In2Ba4Se2S5 (No. 127) by r²SCAN+rVV10 => one-dimensional r.m.s. amplitude of vibration of barium atoms at 298 K 0.109 Å, one-dimensional r.m.s. amplitude of vibration of indium atoms at 298 K 0.106 Å, one-dimensional r.m.s. amplitude of vibration of selenium atoms at 298 K 0.121 Å, one-dimensional r.m.s. amplitude of vibration of sulfur atoms at 298 K 0.111 Å
In2BiSbO8 (No. 65) by r²SCAN => one-dimensional r.m.s. amplitude of vibration of bismuth atoms at 298 K 0.061 Å, one-dimensional r.m.s. amplitude of vibration of indium atoms at 298 K 0.065 Å, one-dimensional r.m.s. amplitude of vibration of antimony atoms at 298 K 0.057 Å, one-dimensional r.m.s. amplitude of vibration of oxygen atoms at 298 K 0.085 Å
RhNb3 (No. 223) by r²SCAN => one-dimensional r.m.s. amplitude of vibration of niobium atoms at 298 K 0.064 Å, one-dimensional r.m.s. amplitude of vibration of rhodium atoms at 298 K 0.067 Å
ZnPdSr (No. 62) by r²SCAN => one-dimensional r.m.s. amplitude of vibration of strontium atoms at 298 K 0.105 Å, one-dimensional r.m.s. amplitude of vibration of palladium atoms at 298 K 0.113 Å, one-dimensional r.m.s. amplitude of vibration of zinc atoms at 298 K 0.113 Å
cubic antiperovskite Li3OBr by r²SCAN => one-dimensional r.m.s. amplitude of vibration of lithium atoms at 298 K 0.128 Å, one-dimensional r.m.s. amplitude of vibration of oxygen atoms at 298 K 0.087 Å, one-dimensional r.m.s. amplitude of vibration of bromine atoms at 298 K 0.100 Å
chalcopyrite MgSiAs2 (I-42d) by r²SCAN => one-dimensional r.m.s. amplitude of vibration of magnesium atoms at 298 K 0.115 Å, one-dimensional r.m.s. amplitude of vibration of silicon atoms at 298 K 0.089 Å, one-dimensional r.m.s. amplitude of vibration of arsenic atoms at 298 K 0.094 Å
Ca3AsCl3 (No. 221) by r²SCAN+rVV10 => one-dimensional r.m.s. amplitude of vibration of calcium atoms at 298 K 0.104 Å, one-dimensional r.m.s. amplitude of vibration of arsenic atoms at 298 K 0.083 Å, one-dimensional r.m.s. amplitude of vibration of chlorine atoms at 298 K 0.146 Å
ZnCu2GeSe4 (No. 82) by r²SCAN => one-dimensional r.m.s. amplitude of vibration of copper atoms at 298 K 0.127 Å, one-dimensional r.m.s. amplitude of vibration of zinc atoms at 298 K 0.114 Å, one-dimensional r.m.s. amplitude of vibration of germanium atoms at 298 K 0.092 Å, one-dimensional r.m.s. amplitude of vibration of selenium atoms at 298 K 0.097 Å
ordered ZnSiAs0.5P1.5 (No. 5) by r²SCAN => one-dimensional r.m.s. amplitude of vibration of zinc atoms at 298 K 0.094 Å, one-dimensional r.m.s. amplitude of vibration of silicon atoms at 298 K 0.077 Å, one-dimensional r.m.s. amplitude of vibration of arsenic atoms at 298 K 0.079 Å, one-dimensional r.m.s. amplitude of vibration of phosphorus atoms at 298 K 0.079 Å
ordered In0.5Al0.5Sb (No. 115) by r²SCAN+rVV10 => one-dimensional r.m.s. amplitude of vibration of indium atoms at 298 K 0.118 Å, one-dimensional r.m.s. amplitude of vibration of aluminum atoms at 298 K 0.113 Å, one-dimensional r.m.s. amplitude of vibration of antimony atoms at 298 K 0.107 Å
TaO2 (No. 88) by r²SCAN => one-dimensional r.m.s. amplitude of vibration of tantalum atoms at 298 K 0.054 Å, one-dimensional r.m.s. amplitude of vibration of oxygen atoms at 298 K 0.076 Å
V2MnSe2S2 (No. 12) by r²SCAN => one-dimensional r.m.s. amplitude of vibration of manganese atoms at 298 K 0.105 Å, one-dimensional r.m.s. amplitude of vibration of vanadium atoms at 298 K 0.078 Å, one-dimensional r.m.s. amplitude of vibration of selenium atoms at 298 K 0.078 Å, one-dimensional r.m.s. amplitude of vibration of sulfur atoms at 298 K 0.080 Å
ZnY2S4 (No. 62) by r²SCAN => one-dimensional r.m.s. amplitude of vibration of yttrium atoms at 298 K 0.096 Å, one-dimensional r.m.s. amplitude of vibration of zinc atoms at 298 K 0.112 Å, one-dimensional r.m.s. amplitude of vibration of sulfur atoms at 298 K 0.098 Å
Fe2HfSi2 (No. 57) by r²SCAN => one-dimensional r.m.s. amplitude of vibration of hafnium atoms at 298 K 0.060 Å, one-dimensional r.m.s. amplitude of vibration of iron atoms at 298 K 0.064 Å, one-dimensional r.m.s. amplitude of vibration of silicon atoms at 298 K 0.067 Å
HfLa2SrO6 (No. 146) by r²SCAN => one-dimensional r.m.s. amplitude of vibration of strontium atoms at 298 K 0.082 Å, one-dimensional r.m.s. amplitude of vibration of lanthanum atoms at 298 K 0.080 Å, one-dimensional r.m.s. amplitude of vibration of hafnium atoms at 298 K 0.067 Å, one-dimensional r.m.s. amplitude of vibration of oxygen atoms at 298 K 0.094 Å
DyPt3B (P4mm) by r²SCAN => one-dimensional r.m.s. amplitude of vibration of dysprosium atoms at 298 K 0.088 Å, one-dimensional r.m.s. amplitude of vibration of platinum atoms at 298 K 0.072 Å, one-dimensional r.m.s. amplitude of vibration of boron atoms at 298 K 0.085 Å